First-principles data

Within r2SCAN meta-GGA, Sr2In2O5 (Pbcm) is found to have a ρ of 5.76 g/cm^3, an energy relative to competing phases of 102 meV per atom and a cohesive energy Ec of 4.81 eV/atom.
The (0001) facet of TaCo3Ga2 (#164) was studied in GGA-PBEsol, where its vacuum work function equals 4.45 eV.
Within HSE06 hybrid DFT, AgBiP2Se6 (#148) (carriers: electrons) is found to have a me* (HSE06, lightest direction) of 0.81 m_0, a largest principal electron effective mass (HSE06) of 9.42 m_0, an assured electron density-of-states effective mass (HSE06) of 0.61 m_0, a HSE06 Fermi surface complexity factor for electrons of 2.8, an assured electron Fermi-surface complexity factor Nv*K* at the HSE06 level of 1 and a HSE06 minimum direct CB1–CB2 splitting near the CBM of 0.14 eV.
Within r2SCAN meta-GGA, Sm2InGe2 (#127) (remark: 4f moments left out) is found to have a magnetic moment per atom of 0.00 μ_B/atom.
Within Boltzmann equation in r2SCAN, with Ac's mass set to 138.9, AcCuOS (#129) (temperature: 300, mass of: Ac, mass: 138.9) is found to have a r²SCAN BTE mode-averaged phonon linewidth normalized by frequency at 300 K with mass substitution on one element of 21.3 %.
Within r2SCAN meta-GGA, ordered CuAlSe0.5S1.5 (#5) is found to have a TDDFT absorption depth at 30.4 nm of 81.1 nm, a TDDFT absorption depth at 58.4 nm of 18.4 nm, a R(30.4 nm) from TDDFT of 0.21 % and a R(58.4 nm) from TDDFT of 8.4 %.
Ba2ThSe4 (#55) was studied in Boltzmann equation in r2SCAN+rVV10, where its relative coherence contribution to the lattice thermal conductivity at 300 K (dispersion-corrected r2SCAN) equals 4.51 %, its ratio of κL in the most conductive direction to that in the least conductive at 300 K (Boltzmann transport, r²SCAN) equals 1.87, its κ_lat along the lowest-conductivity axis (T = 300 K, BTE, r²SCAN) equals 1.77 W/m-K, its mode-averaged phonon linewidth normalized by frequency at 300 K in r2SCAN with van der Waals corrections equals 1.5 % and its average lattice thermal conductivity at 300 K from the Boltzmann transport equation with r2SCAN equals 2.39 W/m-K.
chalcopyrite ZnGeSb2 (I-42d) was studied in GGA-PBEsol, where its ΔEf equals 0.02 eV/atom.